First-principles data

Within DD-PBE0 on HSE06 geometries, Mg on Zr's site next to N on O's site in monoclinic ZrO2 [P21/c] (charge +2, spin 1/2, on the O site with 3 Zr at a mean 2.09 Å, about C1 symmetry, nucleus: Mg with 4 O at 1.94 to 2.03 Å and 1 N at 2.03 Å, part of the defect, 2.03 Å from the atom with the most spin) is found to have a quadrupole coupling eQVzz/h of ²⁵Mg of 12.9 MHz and a net spin on the atom (in its Voronoi cell) of 0.022 electrons.
Mg on Hf's site next to Nb on Hf's site in monoclinic HfO2 [P21/c] (charge -2, spin 1/2, about C1 symmetry, nucleus: Mg with 6 O at 2.05 to 2.28 Å, part of the defect, 3.78 Å from the atom with the most spin) was studied in PBEsol on HSE06 geometries, where its quadrupole coupling eQVzz/h of ²⁵Mg equals -2.50 MHz and its net spin on the atom (in its Voronoi cell) equals 0.002 electrons.